First-principles data

Q: What does r2SCAN+rVV10 give for AgTcO4F (P-1)?
A: The m_e* (DOS) is 8.5 mₑ, the effective conduction band density of states (300 K) is 6.2e+20 cm^-3, the gap to the next-higher conduction band in the same spin channel is 0.02 eV, the hole effective mass is 5.7 mₑ, the density-of-states mass m_d* for holes is 5.5 mₑ and the effective density of states for holes at T = 300 K is 3.3e+20 cm^-3.

Task: estimate the r2SCAN+U result for Ti2O2F3 (Cc).
Answer: m_e* (DOS) 2.6 mₑ, effective conduction band density of states (300 K) 1.1e+20 cm^-3, gap to the next-higher conduction band in the same spin channel 0.07 eV, separation between E_c↑ and E_c↓ 0.09 eV, hole effective mass 9.4 mₑ and density-of-states mass m_d* for holes 6.8 mₑ

Q: What does DFT (r2SCAN) give for Rb4NpO6 (R-3c)?
A: The m_e* (DOS) is 21 mₑ, the effective conduction band density of states (300 K) is 2.5e+21 cm^-3, the gap to the next-higher conduction band in the same spin channel is 0.98 eV, the hole effective mass is 33 mₑ, the density-of-states mass m_d* for holes is 20 mₑ and the effective density of states for holes at T = 300 K is 2.3e+21 cm^-3.

Q: What does DFT (r2SCAN) give for Rb2CaPd3F12 (P-1)?
A: The m_e* (DOS) is 6.3 mₑ, the effective conduction band density of states (300 K) is 4e+20 cm^-3, the gap to the next-higher conduction band in the same spin channel is 0.25 eV, the hole effective mass is 7.1 mₑ, the density-of-states mass m_d* for holes is 6.7 mₑ and the effective density of states for holes at T = 300 K is 4.3e+20 cm^-3.

Task: estimate the r2SCAN+U result for Mn3CrP6Te2O24 (P1).
Answer: m_e* (DOS) 17 mₑ, effective conduction band density of states (300 K) 1.8e+21 cm^-3, gap to the next-higher conduction band in the same spin channel 1.40 eV, hole effective mass 42 mₑ, density-of-states mass m_d* for holes 11 mₑ and effective density of states for holes at T = 300 K 9.4e+20 cm^-3

Task: estimate the DFT (r2SCAN) result for Li4SnOsO6 (C2).
Answer: m_e* (DOS) 4.8 mₑ, effective conduction band density of states (300 K) 2.7e+20 cm^-3, gap to the next-higher conduction band in the same spin channel 0.00 eV, separation between E_c↑ and E_c↓ 1.65 eV, hole effective mass 9.7 mₑ and density-of-states mass m_d* for holes 10 mₑ